## La$_3$Al (space group Pm-3m, cubic)
RPBE + Boltzmann transport with electron-phonon scattering results
remark: the same calculation in r2SCAN missed its lab check on Hall coefficients for a constant mean free path; the lattice has imaginary phonons at 295 K in one or more functionals; the mean free path is too short for Boltzmann transport to be reliable
ordinary R$_H$ at 295 K (low-field limit, negative if electron-like): -0.921 ×10⁻¹⁰ m³/C
lattice-scattering-limited Hall mobility at 295 K: 0.75 cm² V⁻¹ s⁻¹

## reaction N2* → 2 N* on Si-terminated C54-TiSi2(111)
RPBE//rev-vdW-DF2 results
reaction barrier measured from the adsorbed reactant: 1.20 eV
saddle-point energy with respect to the gaseous reactant: 1.29 eV

## amorphous mixed oxide of indium, gallium and zinc in the atomic proportions 1:2:1, O atom (bonded to 3 Ga; 1.85 Å from the defect) at interstitial H (charge +1; as a hydroxyl; nearest metals Ga at 2.3 Å, Zn at 2.4 Å, Ga at 2.5 Å, Zn at 2.7 Å and Ga at 2.9 Å)
r²SCAN results
remark: such values missed their lab check; a learned potential made the glass; the sign means little, as η is near 1
¹⁷O QCC (C_Q): -4.42 MHz
asymmetry parameter η of the electric field gradient tensor: 0.95

## the second transition state in the aqueous cleavage of the Si-N bond of Si(OH)3-N(SiH3)2 (a cluster model of silicon nitride) by H2F3⁻, 3 further explicit waters, etchant at 1 mol/L, associative path; at this point: H transfer
ωB97M-V/SMD//B3LYP-D4 results
Si-N Wiberg bond order (bond to the leaving group): 0.58
q$_{IAO}$(central Si): 1.86 e
IAO partial charge of the leaving nitrogen atom: -1.23 e

## α-quartz SiO$_2$ (space group P3$_2$21, trigonal), Hf–N defect pair (Hf$_\text{Si}$–N$_\text{O}$), charge +2, C1 symmetry, local vibrational mode: the only one, mainly a stretch of O-N
r²SCAN results
remark: its lab check passed, but had no case like this; may lie within the host's longitudinal optical band
wave number within the harmonic approximation: 1295 cm-1
ν̃_harm (¹⁴N → ¹⁵N at the defect's N): 1271 cm-1
harmonic LVM frequency with one ¹⁶O located 1.33 Å from the defect N replaced by ¹⁸O: 1268 cm-1

## cubic In$_2$O$_3$, Ge–N defect pair (Ge$_\text{In}$–N$_\text{O}$), charge +3, spin 1/2, on the In site with 6 O at a mean 2.19 Å, about C1 symmetry
HSE06 results
total net spin on germanium atoms: 0.00 electrons
total net spin on indium atoms: 0.02 electrons
total net spin on nitrogen atoms: 0.70 electrons
total net spin on oxygen atoms: 0.28 electrons

## SiH$_3$⁻ + CH$_2$ channel of dissociative attachment to CH$_2$SiH$_3$ in the gas phase, parent molecule: silylmethyl radical
PBE0-D3(BJ)//ωB97X-D3(BJ) results
remark: not checked against measurements
0 K thermochemical threshold energy: 2.76 eV

## the gas-phase reaction Sn(OEt)2 → Sn(OH)(OEt) + C2H4
r2SCAN-D4//PBE0-D3(BJ) results
remark: not checked against measurements
single-step barrier height in enthalpy at 298 K: 242.8 kJ mol⁻¹

## Si-doped stepped Ir(211) (one dopant atom on the Ir site 4.6 Å below the surface)
rev-vdW-DF2 results
remark: this method missed its lab check on pure metals
Si-for-Ir substitution energy vs. solid silicon and iridium: -0.18 eV

## 4H-SiC, O–vacancy defect pair (O$_\text{C}$–v$_\text{Si}$), 4H polytype, charge +1, spin 3/2, on the hexagonal site of C and the quasi-cubic site of Si, about Cs symmetry
HSE06 results
remark: a state with opposed spins is lower; not HSE06's ground state
total net spin on carbon atoms: 2.80 electrons
total net spin on oxygen atoms: 0.02 electrons
total net spin on silicon atoms: 0.18 electrons

## glassy InGaZnO$_4$, O atom (bonded to 2 In and 1 Ga; 2.86 Å from the defect) at interstitial H (charge +1; as a hydroxyl; nearest metals Zn at 2.5 Å, Ga at 2.5 Å, In at 2.6 Å, In at 3.4 Å and In at 3.4 Å)
LAK on r2SCAN geometries results
remark: such values missed their lab check; a learned potential made the glass
¹⁷O QCC (C_Q): 3.57 MHz

## clean strained-Si (001) surface (2×1, +1.5% in-plane strain), reaction SiH2Cl2(g) → SiHCl2* + H* (dissociative adsorption) at the two atoms of one dimer (bare Si and bare Si), 2.44 nm² cell
HSE06-D3(BJ)//r2SCAN+rVV10 results
remark: r2SCAN+rVV10 missed its lab check on barriers
transition-state energy relative to the adsorbed state: 0.12 eV
E$_{TS}$ − E(separated reactants): -0.40 eV
backward reaction barrier: 2.12 eV
overall activation energy, largest rise from any state to a later one: 0.12 eV

## Y in place of Ga at the 180° domain wall on (10-10) in wurtzite GaN, the zigzag inversion boundary IDB*, charge 0, one defect per 99 Å² of wall, wall moving held flat
r2SCAN+rVV10 results
remark: not checked against measurements
energy barrier for the DW to step through the point defect, easy direction of motion: 3.353 eV
energy barrier for the DW to step through the point defect, hard direction of motion: 3.587 eV
overall energy barrier for the domain wall to pass the defect, easier direction: 3.594 eV
E$_a$ for domain-wall motion past the defect (overall, hard direction): 3.615 eV
domain-wall motion barrier without the defect, for the same wall area: 3.439 eV

## organosilicate glass (SiCOH) with CH2 as a quarter of its bridges (modelled as Si32C16O48H32), one HF molecule
transition-state theory on rev-vdW-DF2 on r2SCAN+rVV10 geometries results
remark: not checked against measurements; the glass is a bond-switching model; uncertain by an order of magnitude or more; a real film may be far more permeable
5-cell median of log₁₀ permeability at 200 °C in the dilute limit, with permeability in mol·m/(m²·s·Pa): -14.7
5-cell median of log₁₀ permeability at 400 °C in the dilute limit, with permeability in mol·m/(m²·s·Pa): -14.8

## gas-phase reaction NbH3Cp2 → NbH3Cp + Cp
optB88-vdW//PBE0-D3(BJ) results
remark: not checked against measurements
heat of reaction, ΔH, at 298 K: 446.2 kJ mol⁻¹

## alpha-Al2O3 (space group R-3c), interstitial Rh, net spin 0 μB at charge -1 and 1 μB at charge -2
r²SCAN results
remark: the same atoms are lower as another defect; this method missed its lab check
ε(2−/1−) − E$_v$: 6.79 eV
E$_c$ − ε(2−/1−): 0.36 eV